WC (P-6m2), WC-type structure, in tension along [0001], other stresses relaxed | r²SCAN (remark: past the first instability in r2SCAN) | d(W–C) of the most stretched bond at tensile strain ε = 15%: 2.317 Å | d(W–C) of the most stretched bond at tensile strain ε = 17.5%: 2.339 Å | d(W–C) of the most stretched bond at tensile strain ε = 20%: 2.360 Å | d(W–C) of the most stretched bond at tensile strain ε = 22.5%: 2.381 Å | d(W–C) of the most stretched bond at tensile strain ε = 25%: 2.402 Å | d(W–C) of the most stretched bond at tensile strain ε = 27.5%: 2.424 Å